Simulation summary

AlBNP (space group P3m1); PET-MAD-S 1.6+D3(BJ) (machine-learned potential); V/N: 11.3 Å³ per atom
BeS$_3$ (space group P$\bar{4}$2$_1$m, No. 113); DFT (PBEsol); V/N: 19.4 Å³ per atom